Computed values

YErNi2Sb2 (space group P-4m2) by PET-OMat-S (machine-learned potential) → E_mix (ref. ErNiSb and YNiSb, both F-43m) 0.245 meV per atom
β-Si3N4, C substituting for N (C_{N}) (site 1 of 2), 1/16 substitution by HSE06@PBE (remark: doubtful) → calculated largest gap near E_F 2.497 eV, net spin magnetisation per cell 1 Bohr magnetons [experiment: undoped Si3N4 (amorphous): band gap = 5.0 eV (298 K)]
Mo5As4 (space group I4/m, no. 87), neutral Mo vacancy (V_{Mo}) (12-fold site), 27-atom supercell by r²SCAN → density of states within about 0.4 eV of the Fermi energy 0.544 states/eV per atom
zinc-blende CuCl (space group F-43m), (110) surface, 7.7 Å film by PBE → mean nearest-neighbor separation 2.226 angstrom, distance between the top and bottom atomic planes of the slab 6.422 angstrom, minimum nearest-neighbour distance 2.208 angstrom